| Crystal | Space group | System | experiment | Method | Remark | E_vac − E_CBM [eV] |
|---|---|---|---|---|---|---|
| CuPt-ordered Ga2PAs | R3m | (11-20) surface plane, film thickness 7.8 Å | - | DFT-PBE | - | 4.0 |
| In2CTe | R3m | (11-20) surface, 8.0 Å film | - | DFT-PBEsol | - | 4.3 |
| Cl1 Na1 | - | (001)-oriented film, thickness ≈ 14 Å, Li substituted for the outermost Na | - | DFT-PBEsol | - | 2.3 |
| Bi1 Cl4 Li1 | C2/m | nanosheet, 1L | - | PBE0@PBE | - | 3.9 |
| Cl3 K2 Na1 | P-3m1 | (11-20) surface plane, film thickness 8.6 Å | - | PBE+D3(BJ) | - | 1.6 |
| SnGe2C3 | Imm2 | (010) surface, 20.0 Å film, hydrogen-capped | - | DFT-PBE | - | 2.7 |
| Ca2NI | R-3m | (11-20) surface, 3.8 Å film | - | DFT-PBEsol | - | 2.0 |
| brucite MgH2O2 | P-3m1 | nanosheet, 1L | - | r2SCAN+D4 | - | 0.7 |
| wurtzite AlN | P6_3mc | (11-20) surface plane, film thickness 7.8 Å | AlN (P63mc): electron affinity 1.9 eV | DFT-PBEsol | - | 3.0 |
| BeGePAs | R3m | (11-20) surface, 9.5 Å film | - | DFT-PBE | - | 4.9 |
| Hf1 O2 | P2_12_12 | (010) surface plane, film thickness 10.3 Å | Hf1 O2 (phase not stated): electron affinity 2.5 eV | HSE06@PBE | - | 1.6 |
| Cd1 Ge1 Se2 | R3m | nanosheet, 1L | - | DFT-r2SCAN | doubtful | 5.8 |
| Ga3Al2P5 | R3m | (11-20) surface, 5.8 Å film | - | DFT-r2SCAN | - | 5.1 |
| Ga1 S1 | P6_3mc | nanosheet, 3 layers thick | - | PBE+D3(BJ) | - | 3.9 |
| C1 Ta1 | F-43m | (110) surface plane, film thickness 6.8 Å | - | DFT-r2SCAN | - | 4.1 |
| O4 Si1 Sn1 | Cmmm | (010) surface plane, film thickness 13.0 Å | - | HSE06@PBE | - | 5.5 |